Simulation summary

SiO2 on the polar faces of 4H-SiC (model 4), C atom (bonded to 1 C at 1.64 Å and 3 Si at 1.90 to 1.93 Å; 2.6 Å from the defect's centre; 1.3 Å into the 4H-SiC from the interface at the Si face (0001) of 4H-SiC) at a regular C-C bond with added H (charge +1; 0.2 Å into the 4H-SiC from the interface at the Si face (0001) of 4H-SiC) in a stack by HSE06 (remark: one small model of the interface; the passivant doesn't stay bonded at the defect) -> IAO partial charge on C in the ground state -0.80 e